Simulation summary

With DFT-HSE06, we obtain for Sc$_{6}$RhP$_{2}$ [No. 189] (remark: without LO-TO splitting) a highest optical phonon frequency at Γ of 301 cm-1.
Calculations on K$_{3}$Ag$_{3}$BiP [No. 160] with DFT-PBEsol yield a bulk modulus B$_{0}$ of 24 GPa.
Calculations on TaTiCN [P-6m2] with MS1 yield a ΔE$_{f}$ of -0.7 eV/atom.
With DFT-PBEsol, we obtain for Zr$_{3}$V$_{3}$Au$_{2}$ [No. 155] a near-Fermi-level density of states (DOS, window half-width ≈ 0.4 eV) of 1.033 states/eV per atom, a Hill shear modulus of 65.74 GPa, a polycrystalline Young's modulus (Hill) of 172.8 GPa, a highest Gamma-point phonon wavenumber of the calculated cell of 301.4 cm-1, an alloy formation enthalpy from the Pm$\bar{3}$n parent compounds V$_{3}$Au and Zr$_{3}$Au of 55.82 meV atom⁻¹ and a Poisson's ratio (Hill) of 0.314.